{"formula": "Si", "case": "complex of a substitutional gallium dopant and a substitutional platinum dopant (Ga_Si–Pt_Si), charge 0, spin 1/2, about Cs symmetry, nucleus: Si with 4 Si at 2.35 to 2.36 Å, 5.88 Å from the atom with the most spin, mean of 2 alike", "xc": "r2SCAN on HSE06 geometries", "remark": "the isotropic part lacks core polarization", "isotropic ²⁹Si hyperfine coupling a [MHz]": -24.4, "axial ²⁹Si hyperfine coupling b (A∥ = a + 2b) [MHz]": -3.98}
{"formula": "bilayer of GaSe-type Ga2SSe (Se-Ga-Ga-S from the bottom) on SnS2 in AbC AbbA stacking", "case": "sites lettered from the bottom, anions in capitals, strained to a common lattice", "xc": "r2SCAN+rVV10", "remark": "not checked against measurements", "interlayer spacing between the facing atomic planes [Å]": 3.185, "electrostatic potential step (vacuum above minus below) [mV]": -167.8, "interlayer shear mode of rigid layers [cm-1]": 16.1, "interlayer breathing mode of rigid layers [cm-1]": 28.6, "electron transfer from the lower layer to the upper [×10¹² cm⁻²]": -1.67}
{"formula": "BaTiO3 (perovskite, 8 f.u. cell, 1 Ta in place of Ti, 1 N in place of O)", "case": "lowest arrangement found, stress-free, space group Cm, pseudocubic axes a ≤ b ≤ c", "xc": "r2SCAN+rVV10", "remark": "this method missed its lab check; the cell is polar, so this may be a frozen ferroelectric's response", "soft-mode frequency along a [cm-1]": 170, "soft-mode frequency along b [cm-1]": 170, "soft-mode frequency along c [cm-1]": 172, "soft-mode share of the ionic permittivity along a": 0.22, "soft-mode share of the ionic permittivity along b": 0.22, "soft-mode share of the ionic permittivity along c": 0.19}
{"formula": "SiO2/Si0.75Ge0.25(110) strained to Si", "case": "Si dangling bond (backed by three Si, a centre of the Pb family) near the interface, 0.7 Å into the Si0.75Ge0.25 from interface 2, total charge 0, reaction: Si-H → H in one of that atom's back bonds", "xc": "r2SCAN meta-GGA", "remark": "one path at one site in one model; the same calculation in HSE06 missed its lab check", "forward barrier [eV]": 1.92}
{"formula": "In2O3 (amorphous)", "case": "In atom (bonded to 6 O at 2.06 to 2.51 Å), defect-free, quenched sample 6", "xc": "r2SCAN meta-GGA", "remark": "such values missed their lab check, which had only other elements; a learned potential made the glass; the sign means little, as η is near 1", "quadrupole coupling C_Q of ¹¹⁵In [MHz]": -238, "field-gradient asymmetry η": 0.99}
{"formula": "bare monoclinic HfO2(001) substrate", "case": "ordered monolayer of the thiol C11H25NS (R-SH → RS* + H*, R = 11-aminoundecyl, H* on a surface anion), 3.79 molecules per nm², 1 per cell", "xc": "optB88-vdW on rev-vdW-DF2 geometries", "remark": "this kind of calculation missed its lab check; such changes were mostly too negative; the surface may rebuild to a lower form", "change in work function on coating (the step in the vacuum level, with no band bending) [eV]": -1.15}
{"formula": "zinc-blende ZnS", "sg": "F-43m", "case": "copper dopant on a zinc site (Cu_Zn), in the growth that favours it most, with chemical potentials relative to the elements of -0.57 eV for Cu and -1.97 eV for Zn", "xc": "r2SCAN with HSE06 band edges", "remark": "not checked against measurements", "formation energy with Fermi level at valence band top (charge -1) [eV]": 1.79, "formation energy with Fermi level in mid gap [eV]": 0.10}
{"formula": "C", "sg": "Fd-3m", "case": "complex of a substitutional boron dopant and the hydrogen interstitial (B_C–H_i), net spin 0 μB at charge 0 and 1 μB at charge -1", "xc": "DD-r2SCAN", "remark": "the pair isn't bound at some charges; from an extrapolated curve; such values missed their lab check", "relaxation energy (charge -1, from the geometry of charge 0) [eV]": 2.94}